Calculated properties

Compound; Symmetry; System; Theory; Density of states within about 0.4 eV of the Fermi energy [states/eV per atom]
La2 Sn1 Y1; P4/mmm, no. 123; neutral Y-on-Sn antisite defect, 32 atoms per supercell; DFT-r2SCAN; 1.162